Computed values

* amorphous Ga-Zn oxide (Ga:Zn = 5:1), Ga atom (bonded to 3 O and 1 H; to 4 O without the defect; 1.84 Å from the defect) at an O vacancy holding two H (charge +2; as one H on metal and a hydroxyl; the missing O was bonded to 3 Ga; nearest metals Ga at 1.8 Å, Ga at 1.9 Å, Ga at 2.2 Å, Ga at 3.4 Å and Ga at 3.7 Å): HSE06 on r2SCAN geometries (remark: such values missed their lab check; a learned potential made the glass) ⁷¹Ga quadrupolar coupling constant C_Q 49.2 MHz
* amorphous InGaZnO4 (a-InGaZnO4), Ga atom (bonded to 4 O at 1.83 to 1.89 Å), quenched, defect-free, sample ID 5: HSE06 on r2SCAN geometries (remark: such values missed their lab check; a learned potential made the glass; the sign means little, as η is near 1) ⁷¹Ga quadrupolar coupling constant C_Q -15.9 MHz
* a-InGaZnO (In:Ga:Zn = 1:3:6), Ga atom (bonded to 4 O; 3.10 Å from the defect) at interstitial H (charge +1; as a hydroxyl; nearest metals Ga at 2.4 Å, In at 2.6 Å, In at 2.6 Å, Zn at 2.7 Å and Zn at 2.9 Å): LAK on r2SCAN geometries (remark: such values missed their lab check; a learned potential made the glass) ⁷¹Ga quadrupolar coupling constant C_Q 19.8 MHz
* a-InGaZnO (In:Ga:Zn = 2:3:1), Ga atom (bonded to 4 O; 3.86 Å from the defect) at an O vacancy holding one H (charge -1; as H on metal; the missing O was bonded to 1 In and 2 Ga; nearest metals Ga at 1.8 Å, Ga at 1.8 Å, In at 2.1 Å, Ga at 3.6 Å and Ga at 3.6 Å): LAK on r2SCAN geometries (remark: such values missed their lab check; a learned potential made the glass; it may ionize in a larger cell; metals trap two of the electrons, and in HSE06 such forms are almost never as stable as charge +1) ⁷¹Ga quadrupolar coupling constant C_Q -26.2 MHz
* a-InGaZnO (In:Ga:Zn = 1:3:2), Ga atom (bonded to 4 O; 3.45 Å from the defect) at interstitial H (charge -1; as a hydroxyl; nearest metals Ga at 2.4 Å, Ga at 2.5 Å, Ga at 2.5 Å, Ga at 2.7 Å and In at 3.3 Å): LAK on r2SCAN geometries (remark: such values missed their lab check; a learned potential made the glass; it may ionize in a larger cell; metals trap two of the electrons, and in HSE06 such forms are almost never as stable as charge +1) ⁷¹Ga quadrupolar coupling constant C_Q 17.6 MHz
* a-InGaZnO (In:Ga:Zn = 1:1:2), Ga atom (neighbours O at 1.83, 1.91, 1.99, 2.03 and 2.20 Å; nearest metal Zn at 2.98 Å; 2.49 Å from the defect) at an O vacancy (charge +2; the missing O was bonded to 1 In, 1 Ga and 2 Zn; nearest metals Zn at 1.7 Å, In at 2.3 Å, Ga at 2.5 Å, Zn at 3.1 Å and Zn at 3.3 Å): DFT (r2SCAN) (remark: such values missed their lab check; a learned potential made the glass; includes a lasting rearrangement of the glass) ⁷¹Ga quadrupolar coupling constant C_Q -26.9 MHz, asymmetry η_Q of the quadrupole coupling tensor 0.34
* amorphous In-Ga-Zn oxide (In:Ga:Zn = 10:1:1), Ga atom (bonded to 4 O; 3.46 Å from the defect) at interstitial H (charge -1; as a hydroxyl; nearest metals Ga at 2.4 Å, In at 2.4 Å, Zn at 2.6 Å, In at 2.8 Å and In at 3.1 Å): HSE06 on r2SCAN geometries (remark: such values missed their lab check; a learned potential made the glass; metals trap two of the electrons, and in HSE06 such forms are almost never as stable as charge +1; includes a lasting rearrangement of the glass; the sign means little, as η is near 1) ⁷¹Ga quadrupolar coupling constant C_Q -17.3 MHz
* a-InGaZnO (In:Ga:Zn = 4:2:3), Ga atom (bonded to 4 O; 2.48 Å from the defect) at interstitial H (charge -1; as a hydroxyl; nearest metals Zn at 2.4 Å, Zn at 2.4 Å, Ga at 2.5 Å, Zn at 2.6 Å and Ga at 2.8 Å): HSE06 on r2SCAN geometries (remark: such values missed their lab check; a learned potential made the glass; it may ionize in a larger cell; metals trap two of the electrons, and in HSE06 such forms are almost never as stable as charge +1) ⁷¹Ga quadrupolar coupling constant C_Q -15.4 MHz
* amorphous Ga2O3 (a-Ga2O3), Ga atom (bonded to 4 O at 1.82 to 1.88 Å) (the 3rd highest in coupling of 3 such), quenched, defect-free, sample ID 4: r2SCAN with semicore states (remark: such values missed their lab check; a learned potential made the glass) ⁷¹Ga quadrupolar coupling constant C_Q -16.8 MHz
* a-InGaZnO (In:Ga:Zn = 1:2:1), Ga atom (bonded to 4 O; 3.08 Å from the defect) at an O vacancy holding one H (charge -1; as H on metal; the missing O was bonded to 1 In, 2 Ga and 1 Zn; nearest metals Ga at 1.6 Å, In at 1.8 Å, Ga at 2.1 Å, Zn at 2.6 Å and Zn at 3.6 Å): HSE06 on r2SCAN geometries (remark: such values missed their lab check; a learned potential made the glass; metals trap two of the electrons, and in HSE06 such forms are almost never as stable as charge +1) ⁷¹Ga quadrupolar coupling constant C_Q 18.7 MHz
* a-InGaZnO (In:Ga:Zn = 2:2:1), Ga atom (bonded to 5 O; 3.49 Å from the defect) at interstitial H (charge -1; as a hydroxyl; nearest metals In at 2.5 Å, Zn at 2.5 Å, In at 2.9 Å, Zn at 3.0 Å and In at 3.2 Å): DFT (r2SCAN) (remark: such values missed their lab check; a learned potential made the glass; metals trap two of the electrons, and in HSE06 such forms are almost never as stable as charge +1; includes a lasting rearrangement of the glass) ⁷¹Ga quadrupolar coupling constant C_Q 11.2 MHz, asymmetry η_Q of the quadrupole coupling tensor 0.54
* amorphous In-Ga oxide (In:Ga = 1:1), Ga atom (bonded to 5 O at 1.86 to 2.00 Å), defect-free, quenched sample 2: LAK on r2SCAN geometries (remark: such values missed their lab check; a learned potential made the glass) ⁷¹Ga quadrupolar coupling constant C_Q 19.4 MHz
* a-InGaZnO (In:Ga:Zn = 3:1:2), Ga atom (bonded to 4 O at 1.86 to 1.90 Å), quenched, defect-free, sample ID 5: LAK on r2SCAN geometries (remark: such values missed their lab check; a learned potential made the glass) ⁷¹Ga quadrupolar coupling constant C_Q 20.9 MHz
* indium gallium oxide (amorphous, 3 In per 1 Ga), Ga atom (bonded to 5 O; 3.22 Å from the defect) at an O vacancy (charge 0; the missing O was bonded to 1 In and 2 Ga; nearest metals Ga at 2.0 Å, In at 2.0 Å, Ga at 2.7 Å, Ga at 3.2 Å and In at 3.5 Å): LAK on r2SCAN geometries (remark: such values missed their lab check; a learned potential made the glass) ⁷¹Ga quadrupolar coupling constant C_Q 11.5 MHz
* a-InGaZnO (In:Ga:Zn = 2:1:1), Ga atom (bonded to 4 O at 1.83 to 1.89 Å), quenched, defect-free, sample ID 5: DFT (r2SCAN) (remark: such values missed their lab check; a learned potential made the glass) ⁷¹Ga quadrupolar coupling constant C_Q -16.7 MHz, asymmetry η_Q of the quadrupole coupling tensor 0.60
* indium gallium oxide (amorphous, 1 In per 2 Ga), Ga atom (with a share of the trapped electrons; neighbours O at 1.87, 1.88 and 1.92 Å; nearest metal In at 2.54 Å; 1.44 Å from the defect) at an O vacancy (charge 0; the missing O was bonded to 1 In and 2 Ga; nearest metals Ga at 1.4 Å, Ga at 2.0 Å, In at 2.1 Å, Ga at 3.4 Å and Ga at 3.4 Å): HSE06 on r2SCAN geometries (remark: such values missed their lab check; a learned potential made the glass) ⁷¹Ga quadrupolar coupling constant C_Q -16.6 MHz, asymmetry η_Q of the quadrupole coupling tensor 0.88
* amorphous In-Ga-Zn oxide (In:Ga:Zn = 3:2:1), Ga atom (bonded to 4 O; 2.40 Å from the defect) at interstitial H (charge +1; as a hydroxyl; nearest metals Ga at 2.4 Å, Ga at 2.7 Å, In at 2.8 Å, Ga at 3.1 Å and Ga at 3.4 Å): DFT (r2SCAN) (remark: such values missed their lab check; a learned potential made the glass; the sign means little, as η is near 1) ⁷¹Ga quadrupolar coupling constant C_Q -19.7 MHz, asymmetry η_Q of the quadrupole coupling tensor 0.99